First-principles data

At the B3PW91 level, monoclinic Ba₃La₃As₂PSe₃ (No. 8) shows an energy of mixing ΔE_mix (reference states: BaLaPSe and BaLaAsSe, both in space group R3m) of 0.659 meV per atom.